Task: estimate the DFT-PBE result for Na4AgAu3Te2Se2 (Fmm2) (remark: doubtful: it includes the strain energy of another functional's geometry).
Answer: excess enthalpy over a mechanical mixture of P4mm Na2Ag2TeSe and P4mm Na2Au2TeSe -7.625 meV per atom

Task: estimate the PET-MAD-S 1.6 (machine-learned potential) result for AuAg3Na4Te2Se2 (Fmm2) (remark: doubtful: the cell and its end members may not have kept one structure).
Answer: excess enthalpy over a mechanical mixture of P4mm Na2Ag2TeSe and P4mm Na2Au2TeSe -3.321 meV per atom